Simulation summary

[PBEsol] NbB (I41/amd): near-Fermi-level density of states (DOS, window half-width ≈ 0.4 eV) = 0.267 states/eV per atom
[LDA] Se (No. 19), neutral selenium interstitial, 32-atom simulation cell, with respect to the elemental phases (remark: doubtful: it includes the strain energy of another functional's geometry): defect formation energy = -0.1 eV